Calculated properties

Ge₃O₄ (P4₂/mbc)
functional: MACE-MPA-0 (machine-learned potential)
enthalpy of formation: -1.5 eV/atom

intermetallic ScTi₄Ir₅ (P4/mmm)
functional: LDA
remark: doubtful: it includes the strain energy of another functional's geometry
enthalpy of formation: -0.9 eV/atom